Calculated properties

## amorphous InGaO_x (In/Ga = 1/5), O atom (neighbours Ga at 1.80 Å (which has 4 O), Ga at 1.82 Å (3 O); 2.64 Å from the defect) at an O vacancy (charge 0; the missing O was bonded to 1 In and 2 Ga; nearest metals Ga at 1.3 Å, Ga at 1.8 Å, In at 2.4 Å, Ga at 3.3 Å and Ga at 3.6 Å)
HSE06 ΔSCF on r2SCAN geometries results
remark: not checked against measurements; a learned potential made the glass
core-level O 1s binding-energy shift (relative to its element's mean in the defect-free film): -1.27 eV